amorphous InGaZnO4 (cooled at 3 K/ps), O atom (bonded to 2 In, 1 Ga and 1 Zn; 3.86 Å from the defect) at interstitial H (charge -1; as a hydroxyl; nearest metals Zn at 2.2 Å, In at 2.6 Å, Ga at 2.6 Å, In at 2.7 Å and In at 2.8 Å) by HSE06 on r2SCAN geometries (remark: such values missed their lab check; a learned potential made the glass; metals trap two of the electrons, and in HSE06 such forms are almost never as stable as charge +1; includes a lasting rearrangement of the glass) → C_Q(¹⁷O) -2.80 MHz